First-principles data

Sr2FeRhO4 (I4/mmm); DFT-r2SCAN; formation energy from the elements -2.08 eV per atom
LiBH4 (Cc), no spin; DFT-r2SCAN; formation energy from the elements -0.35 eV per atom; vs measured: LiBH4 (Pnma): formation enthalpy -190.8 kJ/mol (298 K)